Calculated properties

boron monoselenide [P-3m1, No. 164], atomically thin sheet, 3 layers
functional: r2SCAN+D3(BJ)
cleavage energy: 0.30 J/m²

VMn3Te8 (vanadium manganese telluride) [R-3m, No. 166], atomically thin sheet, 2 layers
functional: r2SCAN+rVV10
cleavage energy: 0.42 J/m²

MoVSe2Te2 [Pm, No. 6], atomically thin sheet, 1 layer
functional: r2SCAN+rVV10
cleavage energy: 0.41 J/m²

HfTiSSe3 [C2/m], sheet, 1 layer
functional: rVV10
cleavage energy: 0.41 J/m²